Calculated properties

V₂AlC (vanadium aluminium carbide) (space group P6₃/mmc, #194), migration of the In interstitial by r²SCAN -> magnetic moment of In (in the lowest state) 0 μB, relaxation volume (in the lowest state) 21.5 Å³, shortest In-V distance (in the lowest state) 2.74 Å, shortest In-Al distance (in the lowest state) 2.91 Å
substitutional Y on the Zr site in amorphous Ru₅₀Zr₅₀, mean over sites by r²SCAN (remark: a learned potential made the glass) -> Bader charge of Y 1.50 e, Bader volume of Y 14.4 Å³, magnetic moment of Y 0 μB, distance from Y to its nearest atom 2.64 Å
gaseous Co(CO)2(NO)(thf)⁺, doublet, cation of: dicarbonyl(nitrosyl)(tetrahydrofuran)cobalt by ωB97X-D3(BJ) -> lowest Hirshfeld spin population on one carbonyl ligand 0.00, highest Hirshfeld spin population on one carbonyl ligand 0.01, Hirshfeld spin population on the nitrosyl ligand -0.86, Hirshfeld spin population on the tetrahydrofuran ligand 0.06
C_i in a supercell of m-HfO₂(010) between TiN(001) electrode slabs with an added 3.7 O per nm², in the electrode's outer plane at interface 1, 9.4×10¹³ per cm² by r²SCAN (remark: one site in one model; another form of the defect shifts it differently; only its sign was checked against measurements) -> shift of the electron barrier (positive if the effective work function rises) 0.04 eV